Calculated properties

Q: What does PET-MAD-S 1.6 (machine-learned potential) give for a LiFrPo(100) slab in P4/nmm (12.9 Å film)?
A: The surface energy is 0.3 J/m2.

Task: estimate the HSE06 hybrid DFT result for europium rhodium germanide (EuRh₂Ge₂) in I4/mmm.
Answer: density of states within about 0.2 eV of the Fermi level 0.263 states/eV per atom, spin polarisation near the Fermi level 16.80 % and largest spin moment on one atom 6.932 μB

Q: What does HSE06 hybrid DFT give for a Te_Zn center in wurtzite zinc oxide (25% Te)?
A: The calculated gap between filled and empty levels is 0.000 eV.

Q: What does HSE06 hybrid DFT give for a neutral V_Mo center (site 3 of 4) in molybdenum(VI) oxide in P1 (32-atom cell, Mo-rich) (remark: doubtful: it includes the strain energy of another functional's geometry)?
A: The formation energy is 11.8 eV.

Task: estimate the r2SCAN meta-GGA result for a P_O center (next to 3 Nb) in R-niobium(V) oxide (1 in 30).
Answer: net spin moment of the cell 1 μB and largest spin moment on one atom 0.521 μB

Task: estimate the r²SCAN+D3(BJ) result for a Be_Se center (site 2 of 2) in epsilon-indium monoselenide in P-6m2 (1 in 16) (remark: doubtful).
Answer: net spin moment of the cell 0.222 μB and largest spin moment on one atom 0.057 μB

Task: estimate the N12 result for a strontium zirconium selenide(010) slab in Pnma (3.9 Å film) (remark: doubtful: it includes the strain energy of another functional's geometry).
Answer: surface energy 0.2 J/m2

Task: estimate the r²SCAN+D3(BJ)-ATM result for a neutral V_Ga center (site 4 of 5) in indium gallium aluminum phosphide (In₂Ga₅AlP₈) in P3m1 (48-atom cell, from the pure elements).
Answer: formation energy 4.7 eV